| compound | space group | system | method | distance between Ta and its nearest neighbor O in the +1 charge state [Å] | Ta off-site displacement, q = +1 [Å] | distance between Ta and its nearest neighbor O in the 0 charge state [Å] | Ta off-site displacement, q = 0 [Å] | distance between Ta and its nearest neighbor O in the -1 charge state [Å] | Ta off-site displacement, q = -1 [Å] |
|---|---|---|---|---|---|---|---|---|---|
| ordered Hf₀.₅Zr₀.₅O₂ | P2₁ | Ta on the Hf site, ordered alloy | DD-RSH-CAM | 1.91 | 0.02 | 2.00 | 0.02 | 2.12 | 0.05 |